Computed values

At the DD-RSH-CAM level, an interstitial Ar atom in h-BN (space group #194) shows a distance from the Ar atom to its nearest neighbour, B (charge 0) of 2.55 Å.